Computed values

| Compound | Symmetry | Case | Functional | Result |
|---|---|---|---|---|
| rhombohedral RhLa2 | R-3m | (11-20) surface, 10.6 Å thick film | HSE | computed E_gap 0.00 eV |
| Fe3C-type Pt3Si | - | (100) surface, 5.5 Å thick film | r2SCAN+rVV10 | WF 5.17 eV |
| hexagonal YHBrI | P63mc | - | r2SCAN+D3(BJ)-ATM | computed maximum bandgap in the neighbourhood of the Fermi energy 3.528 eV; computed energy gap between occupied and unoccupied states 3.528 eV |
| BaHOBr | Pnma | (010) surface, 6.5 Å film | HSE | ionization potential 6.56 eV |